| crystal | space group | method | remark | result |
|---|---|---|---|---|
| VRaN2 | Cmce | r²SCAN | - | effective mass of electrons along the crystallographic a axis 0.98 mₑ; electron effective mass along c 3.0 mₑ; electron effective mass along the b axis 8.2 mₑ |
| ordered Hf$_{0.25}$Zr$_{0.75}$Co | Pmmm, No. 47 | r²SCAN | metallic, and in good metals electrons carry most of the heat | K/G 1.92; longitudinal speed of sound 5.16 km/s; v$_{t}$ 2.86 km/s; average speed of sound 3.19 km/s; Θ$_{D}$ 374 K; minimal lattice thermal conductivity (k$_{min}$) 0.94 W/(m K) |